First-principles data

BiScO2 in P-1 / r²SCAN+rVV10 / volume 19 Å³/atom
Ge3WN6 in P3m1 / r2SCAN meta-GGA / volume 11 Å³/atom